Simulation summary

| Crystal | Space group | System | Method | Result |
|---|---|---|---|---|
| iron thallium germanide Fe₆TlGe | P4/mmm | - | r2SCAN meta-GGA | density of states N(E) averaged over approximately EF ± 0.2 eV 0.495 states/eV per atom; spin polarisation of the electronic states near the Fermi level -18.44 %; largest atomic spin magnetic moment 2.797 Bohr magnetons |
| magnesium scandium oxide Mg₂Sc₆O | Fm3̄m | P = 1.5 GPa | HSE06 hybrid DFT | density of states N(E) averaged over approximately EF ± 0.2 eV 0.694 states/eV per atom |
| WCo₄Al₅ intermetallic | P4/mmm | - | DFT (PBEsol) | density of states N(E) averaged over approximately EF ± 0.2 eV 0.557 states/eV per atom; spin polarisation of the electronic states near the Fermi level 8.31 %; GH 73.82 GPa; modulus of elasticity (Hill average) 196.3 GPa; elastic stiffness constant C11 321.6 GPa; elastic stiffness constant C12 102.0 GPa |
| MoMn₂Al₅ intermetallic | I4/mmm | uniaxially strained by -1.5% along [100] | HSE06 hybrid DFT | density of states N(E) averaged over approximately EF ± 0.2 eV 0.299 states/eV per atom; spin polarisation of the electronic states near the Fermi level -17.41 %; largest atomic spin magnetic moment 3.644 Bohr magnetons |
| Mo₄AlGeC₂ | P6̄m2 | -2.4% (101̄0) biaxial strain | HSE06 hybrid DFT | density of states N(E) averaged over approximately EF ± 0.2 eV 0.419 states/eV per atom; E(ε) − E(0) 20.56 meV per atom; average in-plane stress (σxx + σyy)/2 (tensile > 0) -10.82 GPa |
| HfTi4MoSi4 | P4/m | -2.4% uniaxial strain along [110] | OFR2 | density of states N(E) averaged over approximately EF ± 0.2 eV 0.474 states/eV per atom |
| IrMn₇ intermetallic | Fm3̄m | - | DFT (PBEsol) | density of states N(E) averaged over approximately EF ± 0.2 eV 1.515 states/eV per atom; largest atomic spin magnetic moment 0.000 Bohr magnetons |
| zirconium aluminum selenide Zr₃AlSe | Cmcm | with the lattice vectors of Zr₃AlS | DFT (PBEsol) | density of states N(E) averaged over approximately EF ± 0.2 eV 0.800 states/eV per atom |
| VRu₃ intermetallic | Imm2 | - | DFT (PBEsol) | density of states N(E) averaged over approximately EF ± 0.2 eV 0.799 states/eV per atom; average Fermi velocity 4.061 10⁵ m/s |
| Au₄AgCuAl₂ intermetallic | R3̄m | - | DFT-LDA | density of states N(E) averaged over approximately EF ± 0.2 eV 0.257 states/eV per atom |
| NbV4Co5 | P4/mmm | on the lattice of NbV4Rh5 | r2SCAN meta-GGA | density of states N(E) averaged over approximately EF ± 0.2 eV 1.350 states/eV per atom |
| LaLiCu₂Ni₂ intermetallic | P3̄m1 | -1% (101̄0) biaxial strain | DFT (PBEsol) | density of states N(E) averaged over approximately EF ± 0.2 eV 0.513 states/eV per atom; E(ε) − E(0) 0.975 meV per atom; average in-plane stress (σxx + σyy)/2 (tensile > 0) -0.903 GPa |
| Mn₈Sn intermetallic | I4/mmm | uniaxially strained by -1% along [001] | HSE06 hybrid DFT | density of states N(E) averaged over approximately EF ± 0.2 eV 0.443 states/eV per atom; E(ε) − E(0) 0.599 meV per atom; σ (uniaxial, tension positive) -1.858 GPa |
| chromium tungsten nitride CrWN₂ | Pmm2 | +0.8% (001) biaxial strain | AM05 | density of states N(E) averaged over approximately EF ± 0.2 eV 0.646 states/eV per atom; average Fermi velocity 3.284 10⁵ m/s |
| Fe₆CoPt₂Ni intermetallic | P4mm | - | MGGAC | density of states N(E) averaged over approximately EF ± 0.2 eV 0.570 states/eV per atom; spin polarisation of the electronic states near the Fermi level -55.27 %; largest atomic spin magnetic moment 3.271 Bohr magnetons |
| HfNb₃C₂P₂ | P3m1 | - | DFT (PBEsol) | density of states N(E) averaged over approximately EF ± 0.2 eV 0.244 states/eV per atom |